gas-phase reaction of PtF6 with HN(CH3)2 to form Pt(N(CH3)2)F5 by proton transfer and HF elimination; transition-state theory with Eckart tunneling on ωB97M-V//ωB97X-D3(BJ) (remark: this method missed its lab check on rates; in ωB97M-V at 300 °C it's limited by collisions, so only an upper bound; needs a change of spin, so may be far slower; overstated, as the saddle lies below the reactants; strong spin-orbit coupling is left out); decadic logarithm of the limiting high-pressure reaction probability per collision for the S = 1 pathway at 100 °C 0.0; decadic logarithm of the limiting high-pressure reaction probability per collision for the S = 1 pathway at 200 °C 0.0; decadic logarithm of the limiting high-pressure reaction probability per collision for the S = 1 pathway at 300 °C 0.0; decadic logarithm of the limiting high-pressure reaction probability per collision for the S = 1 pathway at 400 °C 0.0
amorphous Ga-Zn oxide (Ga:Zn = 1:1), O atom (bonded to 1 Ga and 3 Zn; 3.61 Å from the defect) at interstitial H (charge +1; as a hydroxyl; nearest metals Zn at 2.3 Å, Zn at 2.4 Å, Zn at 2.4 Å, Zn at 2.6 Å and Ga at 3.6 Å); LAK on r2SCAN geometries (remark: such values missed their lab check; a learned potential made the glass); C_Q(¹⁷O) 3.12 MHz
cubic Sc2O3 (Ia-3), interstitial H, in the lowest form on its migration path; HSE06 (remark: a rival form or path lies close; not checked against measurements); P_min (q = -1, E_F at VBM), lowest principal value of the elastic dipole tensor P_ij (P > 0 for expansion) 2.6 eV; second-largest principal value of the elastic dipole tensor P_ij at q = -1 with the Fermi level at the valence band edge (positive sign for expansion) 5.0 eV; P_max(q = -1, E_F = E_VBM), largest eigenvalue of the elastic dipole tensor (positive = expansion) 5.0 eV
Ge–Si oxidation reaction between ClO⁻ and the GeH(SiH3)2–SiH3 molecular cluster model of SiGe in aqueous solution, explicit solvation by 3 extra waters, 1 molar etchant, oxidation in more than one elementary step; PBE0-D3(BJ)/SMD//B3LYP-D4 (remark: this method missed its lab check); ΔG(separated reactants → reactant complex) at 25 °C 41.3 kJ mol⁻¹; ΔG‡(TS1) vs. separated reactants (Si–O formation, 25 °C) 43.9 kJ mol⁻¹; G_rel (intermediate, scissile bond intact, 25 °C, zero at separated reactants) 40.1 kJ mol⁻¹; Gibbs energy of the second transition state relative to the separated reactants (Ge-O forms, Ge-Si breaks and O-Cl breaks, 25 °C) 46.2 kJ/mol; relative Gibbs energy of the post-reaction complex (25 °C, separated reactants as zero) -347.5 kJ mol⁻¹
Ag(111) with no preadsorbed species, band of the symmetric C-H stretch of CH3 bonded to Si (3 modes per cell) at the reacting site after the step SiMe3(NMe2) → SiMe3* + NMe2*, 1.2 nm² per periodic cell; rev-vdW-DF2 (remark: not checked against measurements; the product may have lower forms); IR intensity per cell from the dynamic dipole normal to the surface 10 km/mol
a-InGaZnO (In:Ga:Zn = 4:1:1), Zn atom (neighbours O at 1.82, 1.90 and 1.92 Å; nearest metal In at 3.01 Å; 2.4 Å from the defect) at an O vacancy (charge +2; the missing O was bonded to 2 In and 1 Zn; nearest metals In at 2.3 Å, Zn at 2.4 Å, In at 2.6 Å, Zn at 2.9 Å and In at 3.1 Å); HSE06 ΔSCF on r2SCAN geometries (remark: not checked against measurements; a learned potential made the glass; without the cell's charged background, about 0.2 eV higher per unit of positive charge); Zn 2p chemical shift in binding energy, referenced to the average of all Zn sites in the defect-free film 0.64 eV
C (Fd-3m, no. 227), defect pair of nitrogen at a substitutional site and nitrogen at a substitutional site, 0 charge state, D_3d symmetry; PBEsol at r2SCAN's lattice; ⟨d(N–C)⟩ over 3 neighbours of the defect's second N atom 1.444 Å; mean separation of one of the defect's two nitrogen atoms from 3 neighbouring carbon atoms 1.444 Å
single H substituting for one O in amorphous In–Ti oxide of composition In:Ti = 5:1, averaged over sites, E_F = CBM, ½O2 and ½H2 references; DD-PBE0 (remark: a learned potential made the glass; not checked against measurements; single trapped electrons weren't searched, and may be lower in hybrids; some of its traps are shallow in r2SCAN, and may ionise in a larger cell; at some sites another trap is over 1 eV lower); ΔE_f (charge -1) 4.26 eV
ZB GaAs, defect pair of an arsenic-on-gallium antisite and beryllium replacing gallium, charge -1, atom: As with 4 As at 2.57 to 2.64 Å, part of the defect; r2SCAN; ground-state partial charge on arsenic from Bader analysis 0.21 e; change in As Bader charge relative to the perfect crystal 0.88 e
initially bare InP(110), after adsorbing 2.7 I per nm², 1.47 nm² cell; HSE06//r2SCAN+rVV10 (remark: a rebuilt layer, which a real surface needn't reach; r2SCAN+rVV10 missed its lab check on level shifts); VBM of the upper half of the slab vs. vacuum -6.19 eV; LUMO energy of the top half of the slab with respect to the vacuum level -4.48 eV
elementary step CH3CH2I* → CH3CHI* + H* on Ir(111) precovered with 1.9 cyclopentadienyl groups per nm², slab cell with a surface area of 1.61 nm²; harmonic transition-state theory on rev-vdW-DF2 (remark: this method missed its lab check on clean surfaces' barriers; the layer has a lower arrangement that the search missed; any barrier to entering the layer is left out; further bonds break past the saddle); log10(reaction probability per collision from the gas) at 300 °C, site blocking by the layer ignored -4.8
a-InGaZnO (In:Ga:Zn = 1:4:1), O atom (bonded to 1 In and 2 Ga; 2.63 Å from the defect) at interstitial H (charge -1; as H on metal; nearest metals Ga at 1.7 Å, Zn at 1.8 Å, Ga at 2.8 Å, Ga at 3.0 Å and Ga at 3.1 Å); r2SCAN (remark: such values missed their lab check; a learned potential made the glass; usually not the lowest form at this charge); C_Q(¹⁷O) 6.08 MHz; quadrupole asymmetry parameter η 0.41